Calculations on Pd (space group Fm-3m) with r2SCAN yield a bulk modulus B<sub>0</sub> of 186 GPa. When Pd (Fm-3m) is measured, the bulk modulus is 180.8 GPa (fcc).